DFT results

OsOF$_3$ (#9) by r2SCAN+rVV10 -> E$_{form}$ -1.75 eV per atom
zinc silicate (#122) by DD-r2SCANH with spin-orbit coupling -> DD-r²SCANH direct–fundamental gap difference E$_g$,dir − E$_g$ 0.07 eV
NiAs-type scandium monotelluride by DFT (r2SCAN) -> incompressibility 67 GPa
Ta$_2$CuRbTe$_5$ (#11) by DFT (r2SCAN) -> mean atomic volume 31.1 Å³/atom
Mo$_2$GdBaO$_6$ (#2) by r2SCAN+U -> mean atomic volume 13.2 Å³/atom
SnLaCa (#194) by DFT (r2SCAN) -> E$_{form}$ -0.71 eV per atom
Tl2CoCl4 (Pnma) by r2SCAN+U+rVV10 -> ρ$_{calc}$ 5.16 g/cc, decomposition energy (negative if stable) 21 meV atom⁻¹
BaAu2S2 (I41/amd) by r2SCAN+rVV10 -> total magnetic moment per atom 0.00 Bohr magnetons per atom
MoNbC$_2$ (#194) by DFT-PBE -> mean atomic volume 10.8 Å³/atom
Ni$_2$KSb$_2$ (#139) by r2SCAN+rVV10 -> E$_{form}$ -0.23 eV per atom
bismuth oxyfluoride (#166) by DFT-PBE -> E$_{form}$ -1.79 eV per atom
PbPt$_2$Li$_4$Si (#115) by DFT (r2SCAN) -> E$_{form}$ -0.62 eV per atom